r²SCAN gives Cd5MgS6 (C222) a shear sound speed (polycrystalline) of 2.018 km s⁻¹ and a Debye temperature from elastic constants of 231.8 K. PET-OMat-S (machine-learned potential) gives V2WO8 (P1) (P1 order with 75% unlike pairs) a shear sound speed (polycrystalline) of 3.113 km s⁻¹ and a Debye temperature from elastic constants of 434.4 K.